Simulation summary

Be-substituted rocksalt MgO (3 Be_Mg per 16-f.u. cell), lowest-energy config. found, stress = 0, SG Cm, pseudocubic a ≤ b ≤ c; PBEsol (remark: not checked against measurements; includes local shifts around the defects); mean polar off-centring of magnesium along the a axis 0.024 Å; mean Mg polar displacement ⟨u_b⟩ 0.058 Å; average Mg polar off-centering along c 0.058 Å; ionic polarisation (point-charge model, formal valences) 31.6 μC/cm²
Be-substituted rocksalt MgO (4 Be_Mg per 16-f.u. cell), (111)-oriented film, +1% biaxial epitaxial strain, one SQS supercell, P1 symmetry, a_pc ≤ b_pc ≤ c_pc; LDA (remark: not checked against measurements; for one orientation of the dopants; includes local shifts around the defects); mean polar off-centring of magnesium along the a axis 0.045 Å; mean Mg polar displacement ⟨u_b⟩ 0.051 Å; average Mg polar off-centering along c 0.070 Å; ionic polarisation (point-charge model, formal valences) 51.3 μC/cm²